Computed values

r2SCAN gives CaCu3Ni2W2O12 [Pn-3] a max. atomic moment of 1.65 Bohr magnetons, a saturation magnetisation μ_0M_s of 0.00 T and a ferromagnetic stabilization energy relative to the lowest competing magnetic order of -5 meV per magnetic atom.

r2SCAN gives Ni$_{26}$La$_{3}$(10-10) [P-3m1] a surface formation energy of 1.92 J/m².

r2SCAN+U+rVV10 predicts that TiNi$_{2}$BiO$_{6}$ [P31c] has a formation energy of -1.82 eV atom⁻¹.

r2SCAN+rVV10 predicts that MoNaAsS [Pm] has a magnetization M of 0.00 μ_B/atom.

r2SCAN predicts that RuO2 [Pbcn] has a max. atomic moment of 0.78 Bohr magnetons, a saturation magnetisation μ_0M_s of 0.00 T, an absolute value of the spin polarization at E$_{F}$ of 0.00 % and a ferromagnetic stabilization energy relative to the lowest competing magnetic order of -65 meV per magnetic atom.

r2SCAN gives bismuth sesquioxide [Ama2] a calculated band gap E$_{g}$ of 3.24 eV. In experiments on Bi2O3 (phase not stated), the band gap is 2.8 eV (n-type electrode).

r2SCAN+U predicts that Be$_{2}$VP$_{2}$O$_{8}$ [P-3c1] has a formation energy of -2.71 eV atom⁻¹.

r2SCAN gives Ta$_{5}$TmLi [P4/nmm] (remark: 4f moments left out; the magnetic order is undecided) a magnetization M of 0.00 μ_B/atom.

a photovoltaic cell's simulation (drift-diffusion, with HSE06's gap and AMSET on r2SCAN's bands) predicts that Zn$_{2}$CdTeSe$_{2}$ [Cc] has a PCE under the lamp of 29.1 %, a fill factor under lamp illumination of 78 %, a short-circuit current per unit incident power under lamp illumination of 438 mA/W and an open-circuit voltage under lamp illumination of 0.85 V.

r2SCAN+rVV10 predicts that BeHgCu$_{2}$O$_{5}$ [Cmcm] has a calculated band gap E$_{g}$ of 0.00 eV.

r2SCAN+rVV10 gives BiAgBa [P6$_{3}$/mmc] a bulk modulus of 41 GPa.

r2SCAN+rVV10 gives naphthalene(001) [P2$_{1}$/c] an E$_{vac}$ − E$_{VBM}$ of 5.11 eV.

r2SCAN gives Be$_{9}$BO$_{9}$N(100) [Pmm2] (remark: may be polar) a surface formation energy of 1.90 J/m².

r2SCAN gives SnCs$_{2}$I$_{4}$Cl$_{2}$ [C2/m] a shear elastic modulus of 5 GPa and a Young's modulus of 12 GPa.

r2SCAN gives CdPt$_{4}$Th$_{5}$ [Pmmm] a magnetization M of 0.00 μ_B/atom.

PBEsol predicts that In$_{2}$RhCo$_{3}$Ti$_{2}$ [P4/nmm] has a cell volume per atom of 13.9 Å3/atom.

r2SCAN+rVV10 gives cobaltous bromide(120) [Pna2$_{1}$] (remark: may be polar) a surface formation energy of 0.38 J/m².

r2SCAN+rVV10 gives Ti$_{2}$Se$_{5}$ [P2$_{1}$/m] a ρ of 5.27 g cm⁻³, an energy relative to competing phases of 7 meV/atom and an energy of cohesion of 4.45 eV atom⁻¹.

r2SCAN gives ZrNbMn2FeZn [C2/m] a magnetization M of 0.00 μ_B/atom.

r2SCAN gives MgNaSb [F-43m] a shear elastic modulus of 23 GPa and a Young's modulus of 57 GPa.

r2SCAN+rVV10 predicts that WAuSe$_{3}$ [P-1] has a formation energy of -0.34 eV atom⁻¹.

r2SCAN gives Mo$_{2}$ThInN$_{5}$ [P3] a ρ of 8.26 g cm⁻³, an energy relative to competing phases of 142 meV/atom, an energy of cohesion of 5.56 eV atom⁻¹ and a DOS at the Fermi level of 0.06 per eV per atom.

r2SCAN predicts that IrSiO$_{4}$ [Cmmm] has a ρ of 8.49 g cm⁻³, an energy relative to competing phases of 114 meV/atom, an energy of cohesion of 5.73 eV atom⁻¹ and a DOS at the Fermi level of 0.22 per eV per atom.

r2SCAN+rVV10 gives Ba$_{2}$Sb(100) [I4/mmm] a surface formation energy of 0.55 J/m².

r2SCAN predicts that GaTaHf$_{3}$Si(13-1) [C2] has a surface formation energy of 2.34 J/m².

a fit to the RPA's screening (on r2SCAN's bands) gives magnesium selenide [I-43m] a range-separation parameter μ of 1.06 Å⁻¹.

r2SCAN gives ZrMnGeN$_{3}$ [C2] a cell volume per atom of 12.1 Å3/atom.

r2SCAN+rVV10 gives HgSnSe [Cmme] a bulk modulus of 33 GPa.

r2SCAN gives TaHf$_{2}$MnN$_{5}$ [P-1] a formation energy of -1.42 eV atom⁻¹.

r2SCAN gives TcZnSr$_{3}$O$_{6}$ [R-3c] a ρ of 5.74 g cm⁻³, an energy relative to competing phases of 33 meV/atom and an energy of cohesion of 5.22 eV atom⁻¹.

r2SCAN predicts that HfGaAuO$_{3}$ [Pbca] has a formation energy of -2.42 eV atom⁻¹.

r2SCAN+rVV10 gives AlNiBa$_{2}$N$_{3}$ [P2$_{1}$/c] a cell volume per atom of 18.1 Å3/atom.